Calculated properties

Calculations on rock-salt NaBr (Fm-3m) with BLYP yield an electronic permittivity of 2.74. In experiments on it, the electronic permittivity is 2.6 (rocksalt, long-wavelength electronic).